According to HSE06 on r2SCAN geometries, a Zn atom (bonded to 4 O; 2.89 Å from the defect) at interstitial H (charge -1; as a hydroxyl; nearest metals Zn at 2.3 Å, In at 2.6 Å, In at 2.7 Å, In at 2.8 Å and Ga at 2.9 Å) in amorphous InGaZnO4 of low density (4.75 g/cm³) (remark: such values missed their lab check; a learned potential made the glass; metals trap two of the electrons, and in HSE06 such forms are almost never as stable as charge +1; includes a lasting rearrangement of the glass) has a quadrupole coupling C_Q of ⁶⁷Zn of -19.2 MHz.